Calculated properties

formula, symmetry, functional, remark, result
orthorhombic TaAl2O4, "Imma, orthorhombic", SevenNet-0 (machine-learned potential), without LO-TO splitting, highest zone-center phonon 629 cm⁻¹
monoclinic TeSO4, "C2/c, monoclinic", LDA, doubtful, electron effective mass 2.19 electron masses
rhombohedral Ta2W3, "R-3m, rhombohedral", vdW-DF-cx, -, density of states within about 0.2 eV of the Fermi level 0.504 states/eV per atom
tetragonal CdSnN2 (cadmium tin nitride), "I41/amd, tetragonal", PET-OMat-S (machine-learned potential), -, elastic constant C44 76.49 GPa; Poisson's ratio (Hill average) 0.294; longitudinal speed of sound in a polycrystal 5.176 km/s; transverse speed of sound in a polycrystal 2.796 km/s; elastic Debye temperature 390.8 K